At the r²SCAN level, the (11-20) surface plane of hexagonal ScAlO₃ (scandium aluminate) (space group P6₃cm, no. 185) shows a surface energy σ of 1.2 J m⁻².
According to r²SCAN, the (40-1) surface plane of monoclinic Hg₃V₂O₆ (mercury vanadium oxide) (space group C2/m, no. 12) has a surface energy σ of 0.2 J m⁻².
At the r²SCAN level, cubic MgHfF₆ (magnesium hafnium fluoride) (space group Fm-3m, no. 225) shows an electronic dielectric permittivity εel (r2SCAN meta-GGA) of 1.93.
According to r²SCAN, the (100) surface plane of orthorhombic B2 Be1 C1 N4 (space group Pmn2₁, no. 31) has a surface energy σ of 1.9 J m⁻².
At the r²SCAN level, the (001) surface plane of triclinic As2 Co1 Fe2 P4 (space group P-1, no. 2) (without spin polarization) shows a surface energy σ of 1.3 J m⁻².
According to Boltzmann equation in PET-MAD, on a structure that the potential relaxed and DFT didn't, cubic intermetallic LiMgCuSn (space group F-43m, no. 216) (temperature: 300) has an average lattice thermal conductivity at room temperature from the Boltzmann transport equation with a machine-learned potential of 3.45 W/(m K), a highest principal lattice thermal conductivity at room temperature from the Peierls–Boltzmann equation with a machine-learned force field of 3.45 W/(m K), a lattice contribution to the thermal conductivity at room temperature, minimized over direction (Boltzmann equation, ML interatomic potential) of 3.45 W/(m K), a max/min LTC anisotropy at room temperature (MLIP-BTE) of 1.00, a mean lattice contribution to the thermal conductivity at room temperature with all elements monoisotopic (Boltzmann equation, machine-learnt potential) of 3.50 W/(m K) and an average fractional linewidth Γ/ω at room temperature from the phonon BTE with an ML potential of 3.15 %.
At the r2SCAN+rVV10 level, monoclinic Rb₁₁Bi₅O₁₂ (rubidium bismuth oxide) (space group Cm, no. 8) shows a heat of formation of -1.4 eV atom⁻¹.
According to r²SCAN, tetragonal CuAlAs₄ (copper aluminum arsenide) (space group P4₁, no. 76) has a calculated band gap of 0.7 eV.